Simulation summary

crystal; symmetry; system; theory; remark; activation energy of diffusion with equilibrium vacancies (Rh-rich) [eV]; activation energy of diffusion with equilibrium vacancies (Al-rich) [eV]
RhAl; Pm-3m; Na migration by the vacancy mechanism, on Rh's site, paired with a vacancy of Rh, rich limits set by the pure elements or spontaneous vacancies, ignoring other compounds; DFT (r2SCAN); "this method missed its lab check; an upper bound; diffusion in real samples may be far faster"; 5.21; 3.43